1. TaW2MoS8 [P-6m2, #187], neutral tungsten vacancy defect (Vac_{W}), 36-atom supercell: PBE+D3(BJ) average outward relaxation of the first-neighbor shell around the defect 0.043 angstrom, maximum host-atom displacement Δr_max 0.079 angstrom
2. sillimanite (Al2SiO5), neutral aluminum vacancy defect (Vac_{Al}) (4-fold site), 32-atom supercell: DFT-PBEsol average outward relaxation of the first-neighbor shell around the defect 0.103 angstrom, maximum host-atom displacement Δr_max 0.286 angstrom
3. CaCl2-type germanium oxide [Pnnm, #58], neutral germanium vacancy defect (Vac_{Ge}), -1% biaxial strain in the (100) plane, 24-atom supercell: DFT-PBEsol average outward relaxation of the first-neighbor shell around the defect 0.052 angstrom, maximum host-atom displacement Δr_max 0.074 angstrom
4. w-indium(III) nitride, carbon at the nitrogen position (C_{N}), 5.56% C substitution: DFT (LDA) (remark: doubtful) total spin magnetic moment of the cell 0.000 Bohr magnetons, maximum local spin moment 0.000 Bohr magnetons
5. ordered Hf0.5Zr0.5GeO4 [C2, #5], neutral hafnium-on-germanium antisite (Hf_{Ge}) (site 1 of 2), 24-atom simulation cell, with respect to the elemental phases: PW91 (remark: doubtful: it includes the strain energy of another functional's geometry) formation enthalpy -5.42 eV
6. ScSb3Se2Te4, neutral Sb vacancy (site 3 of 3) in a sheet, 20-atom cell: DFT-PBEsol (remark: doubtful: the cell, or its vacuum, may be too small for this result) total spin magnetic moment of the cell 1 Bohr magnetons, maximum local spin moment 0.204 Bohr magnetons
7. AgPS3 [C2/m], (110) surface, 17.0 Å film: DFT-PBE mean nearest-neighbour distance 2.148 angstrom, film thickness (nucleus to nucleus) 14.80 angstrom, shortest nearest-neighbor distance 1.993 angstrom
8. CuPt-ordered GaP0.5As0.5 (11-20), 4.0-Å-thick slab: DFT-PBE ionization energy 5.40 eV
9. alpha-Ti [P63/mmc], (0001) surface, 13.8 Å film: PW91 electronic density of states near the Fermi level (within about 0.2 eV) 1.438 states/eV per atom
10. SnSiO4 [Cmmm], (010) surface, 12.9 Å film: HSE06@PBE electron affinity 5.33 eV
11. ordered Mg0.5Zn0.5VF5 [C2, #5]: SCAN (remark: doubtful: it includes the strain energy of another functional's geometry) formation energy from the elements -3.20 eV/atom
12. In2GaPAs2 (11-20) [P3m1, #156], 4.2-Å-thick slab: DFT-PBEsol ionization energy 5.25 eV
13. AlInGa6As8 [Pm]: DFT (LDA) electron effective mass 0.03 mₑ
14. KCoMnAs2 [I-4m2]: PW91 (remark: doubtful) net spin moment 0.29 μ_B/atom
15. antimony(III) sulfide [Pnma, #62], two-dimensional (2D) nanosheet, layer count 1: DFT-HSE06 ionization energy 5.79 eV
16. Sr2HfSnO6 [I4/m, #87]: SevenNet-0+D3(BJ) (machine-learned potential) min. optical phonon freq. at Γ (imag. as negative) -80.81 cm^-1